DFT results

Calculations on CsCu$_2$I$_2$Cl in P2$_1$/m with r²SCAN+rVV10 yield a formation energy from the elements of -0.90 eV atom⁻¹.

With r2SCAN meta-GGA, we obtain for CuSc$_2$Se$_4$ in Fd-3m a bulk modulus of 69 GPa.

With r²SCAN+rVV10, we obtain for C$_{18}$H$_{20}$N$_4$O$_8$ in P-1 an avg. Bader vol. (C) of 9.2 Å3, an avg. Bader vol. (H) of 5.3 Å3, an avg. Bader vol. (O) of 15.6 Å3 and an avg. Bader vol. (N) of 11.3 Å3.

Calculations on Co3PdSb8 in P2/m with r2SCAN meta-GGA yield a formation energy from the elements of -0.15 eV atom⁻¹.